At the PBEsol on HSE06 bands + SOC level, rhombohedral WSTe (R3m, #160) shows a 300 K electron mobility averaged over x, y and z of 327.7 cm2/V·s, a μ_n (⊥ c, T = 300 K) of 351.2 cm2/V·s, a c-axis electron mobility at 300 K of 280.6 cm2/V·s, an isotropically averaged hole mobility (T = 300 K) of 166.3 cm2/V·s, a hole mobility within the (001) plane at 300 K of 205.0 cm2/V·s and a μ_h (∥ c, 300 K) of 88.79 cm2/V·s.
According to PBEsol on HSE06 bands + SOC, NaMgP (P4/nmm) has a 300 K electron mobility averaged over x, y and z of 147.9 cm2/V·s, a μ_n (⊥ c, T = 300 K) of 171.9 cm2/V·s, a c-axis electron mobility at 300 K of 99.99 cm2/V·s, an isotropically averaged hole mobility (T = 300 K) of 13.01 cm2/V·s, a hole mobility within the (001) plane at 300 K of 16.59 cm2/V·s and a μ_h (∥ c, 300 K) of 5.862 cm2/V·s.
At the PBEsol on HSE06 bands + SOC level, LiGeP (P3m1) shows a 300 K electron mobility averaged over x, y and z of 79.24 cm2/V·s, a μ_n (⊥ c, T = 300 K) of 93.67 cm2/V·s, a c-axis electron mobility at 300 K of 50.38 cm2/V·s, an isotropically averaged hole mobility (T = 300 K) of 21.54 cm2/V·s, a hole mobility within the (001) plane at 300 K of 5.150 cm2/V·s and a μ_h (∥ c, 300 K) of 54.33 cm2/V·s.
At the PBEsol on HSE06 bands + SOC level, InGa3N4 (Amm2) (+2% biaxial strain in the (001) plane) shows a 300 K electron mobility averaged over x, y and z of 2414 cm2/V·s, a mean μ_e in the strained plane at 300 K of 2423 cm2/V·s, an electron mobility perpendicular to the strained plane at 300 K of 2396 cm2/V·s, an isotropically averaged hole mobility (T = 300 K) of 61.81 cm2/V·s, a μ_p (∥ strained plane, avg., 300 K) of 58.73 cm2/V·s and a μ_h (300 K, perpendicular to the strained plane) of 67.96 cm2/V·s.
According to PBEsol on HSE06 bands + SOC, zinc-blende beryllium monosulfide (F-43m, #216) has a 300 K electron mobility averaged over x, y and z of 508.4 cm2/V·s, a mean μ_e in the strained plane at 300 K of 508.4 cm2/V·s, an electron mobility perpendicular to the strained plane at 300 K of 508.4 cm2/V·s, an isotropically averaged hole mobility (T = 300 K) of 136.7 cm2/V·s, a μ_p (∥ strained plane, avg., 300 K) of 136.7 cm2/V·s and a μ_h (300 K, perpendicular to the strained plane) of 136.7 cm2/V·s.
According to PBEsol on HSE06 bands + SOC, HfAuIn (F-43m) (+1% biaxial strain in the (001) plane) has a 300 K electron mobility averaged over x, y and z of 396.1 cm2/V·s, a mean μ_e in the strained plane at 300 K of 449.7 cm2/V·s, an electron mobility perpendicular to the strained plane at 300 K of 289.1 cm2/V·s, an isotropically averaged hole mobility (T = 300 K) of 92.85 cm2/V·s, a μ_p (∥ strained plane, avg., 300 K) of 88.89 cm2/V·s and a μ_h (300 K, perpendicular to the strained plane) of 100.8 cm2/V·s.
At the PBEsol on HSE06 bands + SOC level, tetragonal BSi2P (I-42d, #122) (+2.4% uniaxial strain along [100]) (remark: doubtful) shows a 300 K electron mobility averaged over x, y and z of 877.0 cm2/V·s, an electron mobility along the stress direction at 300 K of 1260 cm2/V·s, a μ_n (⊥ stress, avg., 300 K) of 685.3 cm2/V·s, an isotropically averaged hole mobility (T = 300 K) of 1175 cm2/V·s, a longitudinal hole mobility μ_h (along the stress, T = 300 K) of 1170 cm2/V·s and an average μ_h normal to the stress axis at 300 K of 1178 cm2/V·s.
At the PBEsol on HSE06 bands + SOC level, cubic SrCaAuSb (F-43m, #216) shows a 300 K electron mobility averaged over x, y and z of 616.8 cm2/V·s and an isotropically averaged hole mobility (T = 300 K) of 614.4 cm2/V·s.
At the PBEsol on HSE06 bands + SOC level, tetragonal indium(II) oxide (I4/mmm, #139) shows a 300 K electron mobility averaged over x, y and z of 711.9 cm2/V·s, a μ_n (⊥ c, T = 300 K) of 483.0 cm2/V·s, a c-axis electron mobility at 300 K of 1170 cm2/V·s, an isotropically averaged hole mobility (T = 300 K) of 83.75 cm2/V·s, a hole mobility within the (001) plane at 300 K of 8.464 cm2/V·s and a μ_h (∥ c, 300 K) of 234.3 cm2/V·s.
According to PBEsol on HSE06 bands + SOC, CuPt-ordered Ga0.5Al0.5As (+1.5% biaxial strain in the (0001) plane) (remark: doubtful) has a 300 K electron mobility averaged over x, y and z of 3935 cm2/V·s, a mean μ_e in the strained plane at 300 K of 4419 cm2/V·s, an electron mobility perpendicular to the strained plane at 300 K of 2967 cm2/V·s, an isotropically averaged hole mobility (T = 300 K) of 348.7 cm2/V·s, a μ_p (∥ strained plane, avg., 300 K) of 162.7 cm2/V·s and a μ_h (300 K, perpendicular to the strained plane) of 720.7 cm2/V·s.
At the PBEsol on HSE06 bands + SOC level, InGaAl2P4 (Amm2) (+0.5% biaxial strain in the (001) plane) shows a 300 K electron mobility averaged over x, y and z of 305.3 cm2/V·s, a mean μ_e in the strained plane at 300 K of 368.6 cm2/V·s, an electron mobility perpendicular to the strained plane at 300 K of 178.6 cm2/V·s, an isotropically averaged hole mobility (T = 300 K) of 197.6 cm2/V·s, a μ_p (∥ strained plane, avg., 300 K) of 219.7 cm2/V·s and a μ_h (300 K, perpendicular to the strained plane) of 153.5 cm2/V·s.
At the PBEsol on HSE06 bands + SOC level, trigonal Mg2ZnS3 (P-3m1, #164) shows a 300 K electron mobility averaged over x, y and z of 108.8 cm2/V·s, a μ_n (⊥ c, T = 300 K) of 108.2 cm2/V·s and a c-axis electron mobility at 300 K of 110.2 cm2/V·s.
At the PBEsol on HSE06 bands + SOC level, trigonal InGaAlN3 (P3m1, #156) (-1% uniaxial strain along [0001]) shows a 300 K electron mobility averaged over x, y and z of 1336 cm2/V·s, an electron mobility along the stress direction at 300 K of 1455 cm2/V·s, a μ_n (⊥ stress, avg., 300 K) of 1277 cm2/V·s, an isotropically averaged hole mobility (T = 300 K) of 32.63 cm2/V·s, a longitudinal hole mobility μ_h (along the stress, T = 300 K) of 3.757 cm2/V·s and an average μ_h normal to the stress axis at 300 K of 47.06 cm2/V·s.
According to PBEsol on HSE06 bands + SOC, tetragonal MgAl2GeN4 (I-4, #82) has a 300 K electron mobility averaged over x, y and z of 574.2 cm2/V·s, a μ_n (⊥ c, T = 300 K) of 622.0 cm2/V·s, a c-axis electron mobility at 300 K of 478.5 cm2/V·s, an isotropically averaged hole mobility (T = 300 K) of 13.19 cm2/V·s, a hole mobility within the (001) plane at 300 K of 15.32 cm2/V·s and a μ_h (∥ c, 300 K) of 8.927 cm2/V·s.
According to PBEsol on HSE06 bands + SOC, cubic caesium potassium antimonide (Fm-3m, #225) (-1% biaxial strain in the (001) plane) has a 300 K electron mobility averaged over x, y and z of 233.8 cm2/V·s, a mean μ_e in the strained plane at 300 K of 228.9 cm2/V·s and an electron mobility perpendicular to the strained plane at 300 K of 243.6 cm2/V·s.
At the PBEsol on HSE06 bands + SOC level, TiSi2C3 (P3m1) (remark: doubtful) shows a 300 K electron mobility averaged over x, y and z of 121.4 cm2/V·s, a μ_n (⊥ c, T = 300 K) of 181.4 cm2/V·s and a c-axis electron mobility at 300 K of 1.501 cm2/V·s.